Relaxed structures from a DFT study of a free-standing (111) film of 2 cation layers cut from polar orthorhombic (Pca21) Hf0.5Zr0.5O2; polar axis c, Hf and Zr in alternate planes, with 4 H2O taken up on each face per 45 Å² cell

They can include metastable forms, forms that only their symmetry keeps from distorting, and reference structures, such as a clean host or a free molecule. Many lattices were held, and may come from another functional. Learned potentials proposed many of the starting structures, and made any amorphous part.

A film (16 H, 4 Hf, 24 O and 4 Zr atoms), relaxed in r2SCAN+rVV10:
48
Lattice="7.1419 0 0 3.5415 6.3552 0 0 0 24.1" pbc="T T F"
H 4.094 3.988 6.984
H 6.396 5.043 7.215
H 6.587 1.404 7.309
H 2.269 3.367 7.314
O 3.388 4.548 7.32
O 5.708 1.783 7.453
O 8.658 2.724 7.513
H 5.887 2.764 7.473
H 7.85 3.283 7.45
H 4.545 6.321 7.648
H 8.759 5.802 7.703
O 6.468 4.3 7.819
O 0.983 0.178 8.587
O 8.702 5.816 8.664
O 3.696 2.571 9.093
Zr 3.506 4.724 9.466
Zr 1.873 1.783 9.66
O 6.941 2.509 9.744
Hf 5.257 1.389 9.759
Hf 7.143 4.579 9.837
O 3.374 0.255 10.256
O 9.004 3.804 10.316
O 5.184 4.462 10.502
O 6.475 0.018 10.797
O 4.635 1.998 11.636
O 1.652 1.514 11.674
O 7.282 4.637 11.994
Zr 3.431 0.41 12.42
O 3.282 4.437 12.647
Hf 7.111 0.254 12.744
Zr 5.359 3.704 12.651
Hf 8.746 3.319 12.816
O 6.863 2.301 13.116
O 5.344 5.783 13.141
O 5.163 0.113 13.585
O 2.801 1.856 13.891
H 8.597 5.678 14.201
H 3.507 2.297 14.416
O 8.418 4.149 14.624
O 4.859 3.433 14.681
O 0.347 0.282 15.03
H 4.314 4.161 15.007
H 1.304 0.435 15.053
H 7.89 3.722 15.313
H 7.088 1.064 15.502
H 5.904 2.87 15.646
O 6.665 2.495 16.209
H 6.352 2.483 17.116
